DFT results

HSE06@PBE gives WMo₃Se₂Te₆ (Pm, no. 6) (+1% biaxial (001) strain at constant perpendicular cell length) a theoretical band gap of 1.1 eV. r2SCAN predicts that ScAlN₂ (R-3m, no. 166) (+1% strain applied along the [11-20] axis) (remark: doubtful) has a mean electron mass of 0.39 electron masses. SevenNet-0+D3(BJ) (machine-learned potential) predicts that CSiO₄ (P-6m2, no. 187) has an energy of formation of -1.7 eV per atom. PBEsol gives CsCu₂Cl₃ (Cmcm, no. 63) (under biaxial strain of +0.8% in the (001) plane) a mean electron mass of 0.40 electron masses. LDA predicts that hexagonal tungsten silicide (P6₂22, no. 180) (remark: doubtful: it includes the strain energy of another functional's geometry) has an energy relative to the MoSi2 type structure of 67.00 meV/atom. revPBE+D3(BJ) gives MgCdSn₂O₆ (R3, no. 146) a theoretical band gap of 1.6 eV. PBEsol predicts that Pb₂ZrSnO₆ (Pmm2, no. 25) has a density of 8.494 g/cm³, a mean distance to the nearest neighbour of 2.129 Å, a lattice constant a of 4.109 Å, a lattice constant b of 8.174 Å, a lattice constant c of 4.193 Å and a mean distance from the Zr site to its 5 nearest neighbours of 2.060 Å. PBE gives Pr₃CdC (Pm-3m, no. 221) a lattice constant a of 5.049 Å, a density of 7.059 g/cm³ and a mean distance to the nearest neighbour of 2.734 Å. PBEsol gives NbMoN2 (P-3m1) a volume of 10 Å³ per atom. PBE gives Cu₆PtGa (P4/mmm, no. 123) (under biaxial strain of -3% in the (110) plane) a lattice constant a of 3.777 Å, a lattice constant c of 7.100 Å, a density of 10.62 g/cm³, a mean distance to the nearest neighbour of 2.573 Å, a shortest distance from Pt to its first shell of neighbours of 2.579 Å and a longest distance from Pt to its first shell of neighbours of 2.759 Å. PBEsol predicts that SnSiO₄ (P2, no. 3) (under biaxial strain of +0.8% in the (100) plane) has a longest distance from Si to its first shell of neighbours of 1.662 Å and a strain normal to the (100) plane of -0.568 %. PET-OMat-S (machine-learned potential) gives AlBP2 (R3m) a shear modulus (Hill average) of 68.96 GPa, a Young's modulus (Hill average) of 169.5 GPa, an elastic constant C11 of 181.3 GPa, an elastic constant C12 of 44.13 GPa, an elastic constant C13 of 59.21 GPa and an elastic constant C33 of 272.5 GPa. r2SCAN gives Rb2NaFe2F7 (I4/mmm) a theoretical gap between filled and empty bands at the mesh's k-points, which can be wider than the band gap (0 if under 0.1 eV) of 1.32 eV. r2SCAN predicts that In2BSb3 (P-3m1) has a lattice constant a of 3.465 Å, a lattice constant c of 14.00 Å, a density of 6.910 g/cm³, a mean distance to the nearest neighbour of 2.897 Å, a shortest distance from In to its first shell of neighbours of 3.351 Å and a longest distance from In to its first shell of neighbours of 3.532 Å. PBE predicts that NaCuSn (P6₃/mmc, no. 194) has a lattice constant a of 4.728 Å, a lattice constant c of 6.295 Å, a density of 5.595 g/cm³ and a mean distance to the nearest neighbour of 2.869 Å. PBEsol gives MnFe3Pt2Co2 (Pmmm) (remark: doubtful) a net moment of 1.9 μB per atom. rigid-ion Morse (force field) gives Si₂GeO₆ (C2, no. 5) (-3% biaxial (001) strain at constant perpendicular cell length) an energy relative to the unstrained cell of 6.269 meV/atom and a mean in-plane stress, positive in tension of -2.620 GPa. PET-MAD-S 1.6 (machine-learned potential) predicts that V2TaMoP4 (P-6m2) (-1% biaxial strain in the (0001) plane) has a volume of 14 Å³ per atom. PBE+D3(BJ) predicts that beta-H₂CdO₂ (under uniaxial strain of -1.5% in the [0001] direction, other dimensions fixed) has an energy relative to the unstrained cell of 0.652 meV/atom and a uniaxial stress, positive in tension of -0.889 GPa. PBE gives Ba₂TiSnO₆ (Pmm2, no. 25) a theoretical band gap of 2.2 eV. PBEsol gives Zn2STe (P3m1) (-1.5% uniaxial strain along [1-100]) an energy relative to the unstrained cell of 1.519 meV/atom and a uniaxial stress, positive in tension of -1.110 GPa. PBEsol predicts that NbVN2 (Pmm2) (-0.5% uniaxial strain along [100]) has a longest distance from Nb to its first shell of neighbours of 2.238 Å and a mean transverse strain of 0.109 %. PBE predicts that NaLaSn₂O₆ (Amm2, no. 38) has a mean electron mass of 0.18 electron masses. TPSS gives LiPb₂O₆I (Fm-3m, no. 225) (remark: doubtful) a hole mass (harmonic mean over directions) of 1.732 m_e.